Within DD-RSH-CAM, yttrium on the titanium site in tetragonal lead titanate [P4mm] (remark: this charge state isn't settled) is found to have a minimum Y–O interatomic distance in charge state +1 of 2.15 angstrom, a distance of the Y atom from the lattice site, charge +1 of 0.07 angstrom, a minimum Y–O interatomic distance in charge state 0 of 2.17 angstrom, a distance of the Y atom from the lattice site, charge 0 of 0.02 angstrom, a minimum Y–O interatomic distance in charge state -1 of 2.10 angstrom and a distance of the Y atom from the lattice site, charge -1 of 0.10 angstrom.
Yttrium on the zirconium site in ferroelectric orthorhombic zirconia was studied in r2SCAN, where its minimum Y–O interatomic distance in charge state 0 equals 2.16 angstrom and its distance of the Y atom from the lattice site, charge 0 equals 0.04 angstrom.
Yttrium on the titanium site in anatase titanium dioxide was studied in DD-RSH-CAM (remark: this charge state isn't settled), where its minimum Y–O interatomic distance in charge state +3 equals 2.04 angstrom, its distance of the Y atom from the lattice site, charge +3 equals 0.57 angstrom, its minimum Y–O interatomic distance in charge state +2 equals 2.08 angstrom, its distance of the Y atom from the lattice site, charge +2 equals 0.10 angstrom, its minimum Y–O interatomic distance in charge state +1 equals 2.11 angstrom and its distance of the Y atom from the lattice site, charge +1 equals 0.09 angstrom.
Yttrium on the hafnium site in m-hafnium oxide was studied in DD-RSH-CAM, where its minimum Y–O interatomic distance in charge state +1 equals 2.16 angstrom, its distance of the Y atom from the lattice site, charge +1 equals 0.19 angstrom, its minimum Y–O interatomic distance in charge state -1 equals 2.15 angstrom and its distance of the Y atom from the lattice site, charge -1 equals 0.04 angstrom.
Yttrium on the scandium site in cubic scandium oxide (Wyckoff position 24d, coordinated by 6 O at an average distance of 2.12 Å) was studied in r2SCAN (remark: this charge state isn't settled), where its minimum Y–O interatomic distance in charge state +1 equals 2.14 angstrom and its distance of the Y atom from the lattice site, charge +1 equals 0.03 angstrom.
Within r2SCAN, yttrium on the beryllium site in wurtzite beryllium oxide is found to have a minimum Y–O interatomic distance in charge state -2 of 2.09 angstrom, a distance of the Y atom from the lattice site, charge -2 of 0.41 angstrom, a minimum Y–O interatomic distance in charge state -3 of 2.11 angstrom and a distance of the Y atom from the lattice site, charge -3 of 0.40 angstrom.
Within r2SCAN, yttrium on the zinc site in zinc orthostannate [P4122] (Wyckoff 4c, CN = 4 (O), d_avg = 1.99 Å) is found to have a minimum Y–O interatomic distance in charge state +1 of 2.11 angstrom and a distance of the Y atom from the lattice site, charge +1 of 0.02 angstrom.
Yttrium on the zinc site in indium gallium zinc oxide [R3m] was studied in HSE06, where its minimum Y–O interatomic distance in charge state +1 equals 2.12 angstrom and its distance of the Y atom from the lattice site, charge +1 equals 0.02 angstrom.
Within r2SCAN, Y on Zr's site in HfZrO4 [Cmmm] is found to have a minimum Y–O interatomic distance in charge state 0 of 2.18 angstrom and a distance of the Y atom from the lattice site, charge 0 of 0.11 angstrom.
Yttrium on the strontium site in cubic strontium titanate was studied in r2SCAN, where its minimum Y–O interatomic distance in charge state +1 equals 2.37 angstrom and its distance of the Y atom from the lattice site, charge +1 equals 0.20 angstrom.
Yttrium on the tantalum site in B-tantalum pentoxide [C2/c] was studied in HSE06, where its minimum Y–O interatomic distance in charge state 0 equals 2.08 angstrom, its distance of the Y atom from the lattice site, charge 0 equals 0.34 angstrom, its minimum Y–O interatomic distance in charge state -1 equals 2.11 angstrom, its distance of the Y atom from the lattice site, charge -1 equals 0.16 angstrom, its minimum Y–O interatomic distance in charge state -2 equals 2.09 angstrom and its distance of the Y atom from the lattice site, charge -2 equals 0.09 angstrom.
Yttrium on the titanium site in ordered PbZr0.5Ti0.5O3 [R3m] was studied in r2SCAN (remark: this charge state isn't settled), where its minimum Y–O interatomic distance in charge state 0 equals 2.17 angstrom, its distance of the Y atom from the lattice site, charge 0 equals 0.04 angstrom, its minimum Y–O interatomic distance in charge state -1 equals 2.14 angstrom and its distance of the Y atom from the lattice site, charge -1 equals 0.02 angstrom.
Y on In's site in bixbyite In2O3 [Ia-3] (on the 24d site with 6 O neighbours at a mean 2.19 Å) was studied in r2SCAN (remark: this charge state isn't settled), where its minimum Y–O interatomic distance in charge state +2 equals 2.20 angstrom and its distance of the Y atom from the lattice site, charge +2 equals 0.21 angstrom.